Computed values

At the RPBE on r²SCAN+rVV10 geometries level, a ferroelectric Pca2_1 Hf0.5Zr0.5O2(111) film sandwiched between Ru(0001) electrodes under short-circuit conditions (film thickness 6 cation planes, ordered cation arrangement, misfit strain taken up by hcp Ru, sharp interfaces, no domain walls, P measured from cubic fluorite, N-rich upper interface (+1/2 per outermost cation), P toward the lower interface) (remark: not checked against measurements) shows an out-of-plane electric field in the film (negative if it opposes the polarization) of -0.5 MV/cm.
At the RPBE on r²SCAN+rVV10 geometries level, a shorted capacitor of wurtzite Al0.67Sc0.33N (0001) between Pt(111) electrodes (10 cation planes thick, ordered alloy with zigzag chains of the rarer cation, fcc Pt strained to fit the film, abrupt single-domain model) (remark: not checked against measurements) shows an out-of-plane electric field in the film (negative if it opposes the polarization) of 1.3 MV/cm.